{"compound": "AlNb2C MAX phase", "system": "-4.5% biaxial strain in the (10-10) plane", "method": "PBEsol", "mean atomic volume [Å³ per atom]": 14}
{"compound": "TiAl3-type Pd3In", "space_group": "#139", "method": "PET-OMAD-S (machine-learned potential)", "bulk elastic modulus [GPa]": 161}